{"compound": "orthorhombic NiSi (nickel silicide)", "space_group": "Pnma", "system": "random distribution of Sb on the Si sublattice, concentration 24% on the silicon sublattice, 12.0 per 100 sites overall", "method": "DFT (PBEsol)", "remark": "a cell changed shape, which a film might not allow", "shortest Sb–Sb distance [angstrom]": 3.00, "d_min(Sb–Si) [angstrom]": 2.82, "d_min(Sb–Ni) [angstrom]": 2.39, "shortest Si–Si distance [angstrom]": 2.54, "d_min(Si–Ni) [angstrom]": 2.19, "shortest Ni–Ni distance [angstrom]": 2.37}